- Li2MnSnS4 (Pna21, No. 33): r2SCAN Li-projected mean phonon frequency 321 1/cm, Mn-projected mean phonon frequency 161 1/cm, Sn-projected mean phonon frequency 145 1/cm, S-projected mean phonon frequency 231 1/cm
- Sr2VN3 (Cmce, No. 64): r2SCAN + spin-orbit coupling thermoelectric power of the undoped crystal at 900 K -232 uV/K